Formula; Symmetry; Functional; ΔE_f [eV per atom]
Pb₃In₂O₅Se; P4/mmm; PBEsol; -1.11